Simulation summary

1. 4H-silicon carbide, nearest-neighbor F<sub>i</sub>–v<sub>Si</sub> pair, at the h site of Si, total magnetic moment 0 μ_B for q = +1 and 1 μ_B for q = 0: HISS (remark: the same atoms are lower as another defect; the spin is unsure; such values missed their lab check) emission width at 0 K (electron capture at charge +1) 0.41 eV